DFT results

Q: What does HSE06 on r2SCAN geometries give for an O atom (neighbours Ga at 1.90 Å (which has 4 O), Ga at 1.93 Å (5 O), In at 2.06 Å (4 O); 2.32 Å from the defect) at an O vacancy (charge +2; the missing O was bonded to 1 In, 1 Ga and 1 Zn; nearest metals Ga at 2.1 Å, In at 2.4 Å, Zn at 2.4 Å, Zn at 2.8 Å and In at 3.2 Å) in a-InGaZnO4 (low density, 5.24 g/cc) (remark: such values missed their lab check; a learned potential made the glass)?
A: The C_Q (e²qQ/h) of ¹⁷O is 6.51 MHz and the EFG tensor asymmetry is 0.05.